Within PBEsol, monoclinic BaSr5S2Te2Se2 (Pm) (remark: doubtful) is found to have a me* of 0.37 m0.
InGa3Al4N6P2 (Cm) was studied in r2SCAN, where its me* equals 0.36 m0.
Within PBEsol, orthorhombic CaYAgTe3 (Cmcm) is found to have a me* of 0.58 m0.
monoclinic Mg3HfTiMnN6 (C2) was studied in PBEsol (remark: doubtful: the gap is so narrow that the bands may be inverted), where its me* equals 0.43 m0.
rhombohedral KN3 (R-3m) was studied in SCAN+rVV10, where its me* equals 1.01 m0.
Within rev-vdW-DF2, orthorhombic CsAg2BrCl2 (Cmcm) is found to have a me* of 0.40 m0.
Within LDA, a sheet of SnCl2 (C2/m) (1 layer) is found to have a me* of 0.49 m0.
orthorhombic CuGa2PSeS (C2221) was studied in r2SCAN+D3(BJ)-ATM, where its me* equals 0.14 m0.
Within HLE16, trigonal TlCdSbBr6 (P312) (remark: doubtful) is found to have a me* of 1.99 m0.
Within rev-vdW-DF2, triclinic Mo2O2ICl7 (P1) is found to have a me* of 1.26 m0.
triclinic Bi5Sb3O14 (P-1) was studied in r2SCAN, where its me* equals 1.68 m0.
Within r2SCAN+rVV10, monoclinic Sn4Ge4SeSTe6 (Cm) is found to have a me* of 0.18 m0.
Within HISS, a two-dimensional (2D) nanosheet of monoclinic Zr3Ti2S10 (C2/m) (thickness of 2 layers) (remark: doubtful) is found to have a me* of 0.62 m0.
Within r2SCAN+D3(BJ), GeHfO3 (R3m) is found to have a me* of 0.64 m0.
monoclinic SnGeS2Se2 (P21/m) was studied in r2SCAN (remark: doubtful), where its me* equals 0.38 m0.
rhombohedral B4P2AsSb (R3m) was studied in HSE06, where its me* equals 0.31 m0.